Simulation summary

Ba2Mn(BO3)2 (R-3m), at 300 K | r²SCAN+U | phonon frequency below which 50% of the heat is carried 93 cm^-1 | phonon frequency below which 90% of the heat is carried 252 cm^-1
InSe3 (P1), at 600 K | r²SCAN+rVV10 | phonon frequency below which 50% of the heat is carried 26 cm^-1 | phonon frequency below which 90% of the heat is carried 72 cm^-1
cubic Cr4GeSe8 (F-43m), at T = 600 K | DFT-r2SCAN | phonon frequency below which 50% of the heat is carried 37 cm^-1 | phonon frequency below which 90% of the heat is carried 74 cm^-1
Sc3In3HfSe8 (R-3m), at 300 K | r²SCAN+rVV10 | phonon frequency below which 50% of the heat is carried 45 cm^-1 | phonon frequency below which 90% of the heat is carried 220 cm^-1
monticellite (calcium magnesium orthosilicate), at T = 600 K | DFT-r2SCAN | phonon frequency below which 50% of the heat is carried 90 cm^-1 | phonon frequency below which 90% of the heat is carried 276 cm^-1
chalcopyrite silver gallium selenide, at T = 300 K | DFT-r2SCAN | phonon frequency below which 50% of the heat is carried 32 cm^-1 | phonon frequency below which 90% of the heat is carried 98 cm^-1
orthorhombic aluminum chromium sulfide (AlCrS3) (Pnma), at T = 300 K | DFT-r2SCAN | phonon frequency below which 50% of the heat is carried 70 cm^-1 | phonon frequency below which 90% of the heat is carried 149 cm^-1
orthorhombic zinc beryllium sulfide (ZnBeS2) (Pna21), at T = 600 K | DFT-r2SCAN | phonon frequency below which 50% of the heat is carried 58 cm^-1 | phonon frequency below which 90% of the heat is carried 92 cm^-1
V3S4 (P63/m), at 600 K | DFT-r2SCAN | phonon frequency below which 50% of the heat is carried 70 cm^-1 | phonon frequency below which 90% of the heat is carried 124 cm^-1
BaCaCuO3 (C2/m), at 600 K | DFT-r2SCAN | phonon frequency below which 50% of the heat is carried 62 cm^-1 | phonon frequency below which 90% of the heat is carried 269 cm^-1
monoclinic ordered Mg0.25Zn0.75S (Pm), at T = 300 K | DFT-r2SCAN | phonon frequency below which 50% of the heat is carried 45 cm^-1 | phonon frequency below which 90% of the heat is carried 95 cm^-1
tetragonal strontium lanthanum selenide (SrLa2Se4) (I-42d), at T = 600 K | r²SCAN+rVV10 | phonon frequency below which 50% of the heat is carried 48 cm^-1 | phonon frequency below which 90% of the heat is carried 131 cm^-1
SrZn2WN4 (I-42m), at 600 K | DFT-r2SCAN | phonon frequency below which 50% of the heat is carried 59 cm^-1 | phonon frequency below which 90% of the heat is carried 151 cm^-1
orthorhombic manganese vanadium oxide (MnV2O5) (Cmcm), at T = 300 K | r²SCAN+U | phonon frequency below which 50% of the heat is carried 75 cm^-1 | phonon frequency below which 90% of the heat is carried 228 cm^-1
orthorhombic BaGa2O3S (Imm2), at T = 300 K | DFT-r2SCAN | phonon frequency below which 50% of the heat is carried 44 cm^-1 | phonon frequency below which 90% of the heat is carried 222 cm^-1
monoclinic AlPoBr (P21/c), at T = 600 K | r²SCAN+rVV10 | phonon frequency below which 50% of the heat is carried 24 cm^-1 | phonon frequency below which 90% of the heat is carried 252 cm^-1
monoclinic TaS3 (tantalum trisulfide) (P21/m), at T = 300 K | r²SCAN+rVV10 | phonon frequency below which 50% of the heat is carried 36 cm^-1 | phonon frequency below which 90% of the heat is carried 120 cm^-1
rhombohedral Ba2Ca(BO3)2 (R-3m), at T = 300 K | DFT-r2SCAN | phonon frequency below which 50% of the heat is carried 104 cm^-1 | phonon frequency below which 90% of the heat is carried 279 cm^-1
tetragonal ordered CuGa0.5Al0.5Te2 (I-4), at T = 600 K | r²SCAN+rVV10 | phonon frequency below which 50% of the heat is carried 31 cm^-1 | phonon frequency below which 90% of the heat is carried 73 cm^-1
tetragonal strontium bismuth nickel oxide (Sr2BiNiO6) (I4/m), at T = 300 K | r²SCAN+U | phonon frequency below which 50% of the heat is carried 64 cm^-1 | phonon frequency below which 90% of the heat is carried 286 cm^-1
Ti5Ge4 (Pnma), at 600 K | DFT-r2SCAN | phonon frequency below which 50% of the heat is carried 69 cm^-1 | phonon frequency below which 90% of the heat is carried 160 cm^-1
trigonal Ba3MnTa2O9 (barium manganese tantalate) (P-3m1), at T = 600 K | r²SCAN+U | phonon frequency below which 50% of the heat is carried 70 cm^-1 | phonon frequency below which 90% of the heat is carried 321 cm^-1
cubic Ca4Al6O12Te (I-43m), at T = 600 K | DFT-r2SCAN | phonon frequency below which 50% of the heat is carried 87 cm^-1 | phonon frequency below which 90% of the heat is carried 465 cm^-1
monoclinic Sb2S3 (antimony trisulfide) (C2/m), at T = 300 K | r²SCAN+rVV10 | phonon frequency below which 50% of the heat is carried 35 cm^-1 | phonon frequency below which 90% of the heat is carried 100 cm^-1